With HSE06 on r²SCAN geometries, we obtain for a Ga atom (bonded to 5 O at 1.85 to 1.99 Å) in amorphous In-Ga-Zn oxide (In:Ga:Zn = 2:3:1) (defect-free, quenched sample 4) (remark: such values missed their lab check; a learned potential made the glass; the sign means little, as η is near 1) a quadrupole coupling C_Q of ⁷¹Ga of -7.2 MHz.
With r²SCAN-D4//ωB97X-D3(BJ), we obtain for the gas-phase dissociative electron attachment e⁻ + TiEt4 → TiEt3 + C2H5⁻ (remark: not checked against measurements) a thermochemical threshold energy at 0 K of 2.92 eV.